Simulation summary

r2SCAN+U+rVV10 gives monoclinic O5Sn2V [C2/c] a density ρ of 6.15 g/cm³ and an E_compound − E_competing phases of 18 meV per atom.

r2SCAN meta-GGA gives orthorhombic Ni5O8Pd [Pmmm] a maximum local magnetic moment of 1.59 μ_B, a saturation magnetic polarisation Js of 0.00 T and an E(lowest non-FM order) − E(FM) of -157 meV per magnetic atom.

r2SCAN meta-GGA predicts that cubic NiPd7 [Fm-3m] has a G of 62 GPa and a Young's modulus (Y) of 167 GPa.

r2SCAN+rVV10 gives Ga2TiS4 [P-3m1] a G of 23 GPa and a Young's modulus (Y) of 58 GPa.

r2SCAN+rVV10 predicts that orthorhombic As2S3Si3 [Cmc21] has an E_f of -0.41 eV per atom.

r2SCAN meta-GGA gives trigonal FNW [P3] a density ρ of 10.16 g/cm³, an E_compound − E_competing phases of 24 meV per atom, a crystal binding energy relative to isolated atoms of 5.96 eV per atom and a total density of states (TDOS) at EF of 0.04 per eV per atom.

r2SCAN meta-GGA predicts that C14 Laves phase Ni2U (remark: the magnetic order is undecided) has a maximum local magnetic moment of 1.54 μ_B, a saturation magnetic polarisation Js of 0.00 T, a spin polarization ratio at the Fermi energy (absolute value) of 0.00 % and an E(lowest non-FM order) − E(FM) of -4 meV per magnetic atom. Experiment gives Ni2U (P63/mmc) a saturation moment per atom of 0.04 μB.

r2SCAN meta-GGA gives monoclinic Si5Sr3Tm2 [P21/m] (remark: 4f moments left out; the magnetic order is undecided) a net magnetization of 0.02 μ_B/atom.

r2SCAN+rVV10 predicts that hexagonal dinickel phosphide has an E_f of -0.51 eV per atom. When it is measured, the formation enthalpy is -44 kcal/mol, or -0.636 eV/atom (298 K).

GGA-PBEsol predicts that the (102) surface of MoCrRu4ZnAl [P4/mmm] has a surface energy σ of 2.93 J m-2.

r2SCAN meta-GGA predicts that monoclinic Cl20H20KN5Ta6 [Cm] has a volume of 18.1 Å³ per atom.

r2SCAN meta-GGA predicts that the (111) surface of cubic Br6Cs2Sb [Fm-3m] has a work function of 5.42 eV.

r2SCAN+rVV10 predicts that the (103) surface of tetragonal Cr2Mn3 [I4/mmm] has a surface energy σ of 2.23 J m-2.

r2SCAN+U gives monoclinic In2MoO5 [C2/c] an E_f of -1.90 eV per atom.

r2SCAN meta-GGA predicts that rhombohedral N7SiV6 [R-3m] has a G of 241 GPa and a Young's modulus (Y) of 584 GPa.

PBEsol+DMFT at 600 K with a fixed double counting predicts that cubic Fe3InRh4 [Im-3m] (double counting: fixed, bands: pbesol, kelvin: 600) has a DMFT magnetic-ion character of the band-edge states (lesser of the two edge values, 0 if there is no gap or a broad band defines it) of 0.00 %.

r2SCAN+rVV10 gives trigonal Ge4Sr [P-3m1] a net magnetization of 0.00 μ_B/atom.

r2SCAN meta-GGA gives monoclinic NNiTi5 [C2/m] a density ρ of 5.27 g/cm³, an E_compound − E_competing phases of 17 meV per atom, a crystal binding energy relative to isolated atoms of 5.44 eV per atom and a total density of states (TDOS) at EF of 0.66 per eV per atom.

r2SCAN meta-GGA gives trigonal B6F6N6NiTi [P312] a density ρ of 2.89 g/cm³, an E_compound − E_competing phases of 42 meV per atom and a crystal binding energy relative to isolated atoms of 6.07 eV per atom.

r2SCAN+U predicts that MgNiBO4 [Pnma] has a G of 97 GPa and a Young's modulus (Y) of 244 GPa.

r2SCAN+U gives double perovskite FeIrLa2O6 an E_f of -2.59 eV per atom.

r2SCAN meta-GGA predicts that orthorhombic Cu8O11 [Fdd2] (remark: the magnetic order is undecided) has a net magnetization of 0.08 μ_B/atom.

r2SCAN meta-GGA predicts that trigonal As2Au2CaSr [P-3m1] has a density ρ of 7.90 g/cm³, an E_compound − E_competing phases of -1 meV per atom, a crystal binding energy relative to isolated atoms of 3.77 eV per atom and a total density of states (TDOS) at EF of 0.03 per eV per atom.

r2SCAN meta-GGA predicts that the (110) surface of cubic Nb3Ni [Pm-3n] (no spin) has a surface energy σ of 2.63 J m-2.

r2SCAN+U predicts that tetragonal CuO2Pd [I41/amd] (remark: not an altermagnet) has a current spin polarization P (maximized over direction) of 0.00 %, a maximal altermagnetic spin-splitting energy of 0.00 eV and an average altermagnetic spin splitting of 0.000 eV.

r2SCAN+rVV10 gives monoclinic AlN5Zr3 [C2/m] a calculated Eg (direct) of 1.25 eV.

r2SCAN+U predicts that tetragonal AlCoMg30O32 [P4/mmm] (remark: the magnetic order is undecided) has a net magnetization of 0.03 μ_B/atom.

r2SCAN meta-GGA gives tetragonal BaBiF7Sn [P4mm] a density ρ of 6.59 g/cm³, an E_compound − E_competing phases of 144 meV per atom and a crystal binding energy relative to isolated atoms of 4.28 eV per atom.

r2SCAN meta-GGA gives tetragonal La2O4Zn [I4/mmm] an E_f of -3.03 eV per atom.

r2SCAN meta-GGA predicts that Ca4O3 [Pm-3m] has a net magnetization of 0.00 μ_B/atom.

r2SCAN+rVV10 predicts that orthorhombic zirconium diselenide [Pmmn] has a density ρ of 5.11 g/cm³ and a crystal binding energy relative to isolated atoms of 5.24 eV per atom. When ZrSe2 (P-3m1) is measured, the cohesive energy is 5.09 eV per atom (heats of formation). When ZrSe2 (hexagonal, P-3m1) is measured, the density is 5.48 g/cm³.

r2SCAN meta-GGA predicts that monoclinic Ca2MgO3 [P2/m] has a net magnetization of 0.00 μ_B/atom.